At the RPBE + transition-state theory with r2SCAN vibrations level, orthorhombic yttrium monosilicide (YSi) (Cmcm) (stoichiometric composition) (remark: the same calculation in r2SCAN missed its lab check on diffusion in compounds; a lower path may exist) shows an activation energy for net-transport (non-tracer) diffusion of Y along the c axis at 300 °C of 3.96 eV, a log10 of the mass-transport (non-tracer) diffusion coefficient of Y along the c axis in cm²/s at 100 °C of -54.0, a log10 of the mass-transport (non-tracer) diffusion coefficient of Y along the c axis in cm²/s at 300 °C of -35.4 and a log10 of the mass-transport (non-tracer) diffusion coefficient of Y along the c axis in cm²/s at 400 °C of -30.2.